{"compound": "InS", "space_group": "Pnnm", "system": "Fe_S, site fraction 1/16", "method": "AM05", "computed energy gap between occupied and unoccupied states [eV]": 0.109}
{"compound": "Mo4S2Se3Te3", "space_group": "P1", "system": "neutral Se vacancy (site 1 of 3), 24-atom cell", "method": "LDA", "computed energy gap between occupied and unoccupied states [eV]": 0.098}
{"compound": "CsPSSe2", "space_group": "Immm", "system": "Bi substituting for Se, 1 in 16", "method": "PBEsol", "computed energy gap between occupied and unoccupied states [eV]": 0.159}
{"compound": "SnGe5Se3Te3", "space_group": "Cm", "system": "neutral Sn_i, periodic cell with 36 atoms", "method": "r²SCAN", "remark": "doubtful: a label or description may not fit the structure that was computed", "computed energy gap between occupied and unoccupied states [eV]": 0.000}
{"compound": "W3MoS5Te3", "space_group": "Pm", "system": "Cl substituting for S (site 4 of 5), 1 in 10", "method": "PBEsol", "computed energy gap between occupied and unoccupied states [eV]": 0.000}
{"compound": "ordered InP0.625Sb0.375", "space_group": "Pm", "system": "neutral O_i, periodic cell with 32 atoms", "method": "r²SCAN+rVV10", "computed energy gap between occupied and unoccupied states [eV]": 0.000}
{"compound": "WMo3S6Te2", "space_group": "Pm", "system": "neutral S vacancy (site 6 of 6), 24-atom cell", "method": "LDA", "computed energy gap between occupied and unoccupied states [eV]": 0.051}
{"compound": "Ga7N4P3", "space_group": "R3m", "system": "Si_P (site 2 of 3), dopant: Si, 11.1%", "method": "HSE06", "remark": "doubtful: the cell isn't fully relaxed", "computed energy gap between occupied and unoccupied states [eV]": 0.000}
{"compound": "kyanite (Al2SiO5)", "space_group": "P-1", "system": "Li substituting for Si (site 2 of 2), 1 in 8", "method": "DSH", "computed energy gap between occupied and unoccupied states [eV]": 4.668, "net magnetic moment of the simulation cell (spin only) [Bohr magnetons]": 3, "maximum site-projected spin moment [Bohr magnetons]": 0.823}
{"compound": "MgZn5Te6", "space_group": "P3m1", "system": "As substituting for Te (site 5 of 6), 1 in 18", "method": "r²SCAN", "computed energy gap between occupied and unoccupied states [eV]": 0.000}
{"compound": "In3Ga3AlAs7", "space_group": "P1", "system": "neutral Al_As (site 5 of 7), periodic cell with 28 atoms", "method": "r²SCAN", "computed energy gap between occupied and unoccupied states [eV]": 0.000}
{"compound": "Mg2Cd4S3Se3", "space_group": "P2/m", "system": "As substituting for Se (next to 2 Cd and 4 Mg), 1 in 6", "method": "r²SCAN", "computed energy gap between occupied and unoccupied states [eV]": 0.000}
{"compound": "In6PAs2Sb3", "space_group": "P1", "system": "Ga substituting for In (site 5 of 6), 1 in 12", "method": "rVV10", "computed energy gap between occupied and unoccupied states [eV]": 0.000}
{"compound": "L12 Pd3Sn", "system": "Ti_Sn, site fraction 1/8", "method": "PBEsol", "computed energy gap between occupied and unoccupied states [eV]": 0.000}
{"compound": "MgCd4Zn3S8", "space_group": "P3m1", "system": "As substituting for S (site 5 of 8), 1 in 24", "method": "ωB97X", "computed energy gap between occupied and unoccupied states [eV]": 0.000}
{"compound": "pyrochlore Gd2Sn2O7", "system": "Cl_O (next to 4 Gd), site fraction 1/28", "method": "HSE06", "computed energy gap between occupied and unoccupied states [eV]": 0.000}
{"compound": "Cd3SSeTe", "space_group": "P63mc", "system": "Br substituting for S, 1 in 6", "method": "HSE06", "computed energy gap between occupied and unoccupied states [eV]": 0.000}
{"compound": "CuGe2P3", "space_group": "Cc", "method": "r²SCAN+D3(BJ)+SOC", "computed energy gap between occupied and unoccupied states [eV]": 0.185}
{"compound": "LaCoC2", "space_group": "Cc", "method": "PBEsol", "computed energy gap between occupied and unoccupied states [eV]": 0.000}
{"compound": "In5GaP5Sb", "space_group": "Pmm2", "method": "LDA", "computed energy gap between occupied and unoccupied states [eV]": 0.043}
{"compound": "ordered Ga0.4Al0.6N", "space_group": "I-4m2", "system": "neutral N_Ga, periodic cell with 50 atoms", "method": "PBEsol", "computed energy gap between occupied and unoccupied states [eV]": 0.422}
{"compound": "Ga4SnSb2Te", "space_group": "I-42m", "method": "WC", "remark": "doubtful: the k-points may have missed a band edge, or a crossing of bands", "computed energy gap between occupied and unoccupied states [eV]": 0.032}
{"compound": "In4AlP4Sb", "space_group": "Cm", "method": "vdW-DF-cx+SOC", "computed energy gap between occupied and unoccupied states [eV]": 0.000}
{"compound": "Hg4SSe2Te", "space_group": "Pmm2", "system": "Ag substituting for Hg (next to 2 Se and 2 Te), 1 in 16", "method": "r²SCAN", "computed energy gap between occupied and unoccupied states [eV]": 0.000}